First-principles data

trigonal ScAlO₃ in P3m1, no. 156; HSE; computed direct band gap: 5.255 eV
rutile tin dioxide in P4₂/mnm, no. 136; HSE06@PBE; computed direct band gap: 2.335 eV; vs lab value: band gap = 3.6 eV (0 K)